According to RPBE, As substituting for N (next to 6 Hf) in Hf2Ti2AlN3 in P63/mmc (16.7% As) has a near-Fermi-level density of states (DOS, window half-width ≈ 0.4 eV) of 0.363 states/eV per atom.

At the PBEsol level, the (100) surface of Cd2Al5 in I4/mmm (7.4 Å film) (remark: doubtful) shows a near-Fermi-level density of states (DOS, window half-width ≈ 0.2 eV) of 0.490 states/eV per atom.

According to PET-OMAD-S+D3(BJ) (machine-learned potential), a tetragonal ordered Sr₀.₅Ca₀.₅(110) slab in P4/mmm (17.3 Å slab) has an E_surf of 0.5 J m-2.

In the lab, TlGaSe2 (C2/c) shows a band gap of 1.93 eV (indirect). At the HSE06@PBE level, TlGaSe2 in I4/mcm shows a calculated Eg of 0.6 eV.

According to PET-OMat-S (machine-learned potential), a neutral missing Si atom (next to 1 Si and 3 Sn) in cubic ordered Sn₀.₃₇₅Si₀.₆₂₅ in P4̄3m (Sn-rich environment, 32 atoms per supercell) has a formation energy E_f of 1.9 eV.

At the PET-OMat-S (machine-learned potential) level, a tetragonal MoCoNiCu(100) slab in I4̄m2 (7.2 Å slab) shows an E_surf of 2.4 J m-2.

At the PET-OMat-S (machine-learned potential) level, Mo on the Ta site (next to 6 Si, 2 Ta and 4 W) in orthorhombic Ta₂WTiSi₄ in Pmm2 (on 1 of 8 sublattice sites) shows an energy of substitution of 0.0 eV.

According to LDA, the (001) surface of NiAl2 in Immm (12.0 Å film) has a near-Fermi-level density of states (DOS, window half-width ≈ 0.2 eV) of 0.514 states/eV per atom.